Simulation summary

DFT-HSE06 gives KAlSe2 (No. 5) a computed smallest direct gap of 3.820 eV. DFT-PBEsol predicts that KAgC2 (No. 123) ((110) in-plane biaxial strain of -2.25%, no out-of-plane cell relaxation) has a lowest optical phonon at the zone centre (negative if imaginary) of 63.95 cm⁻¹. DFT-PBEsol gives Ru2IrNi (No. 25) a bulk modulus of 328 GPa. DFT-PBEsol predicts that BaSrPtBr (No. 11) has a bulk modulus of 33 GPa.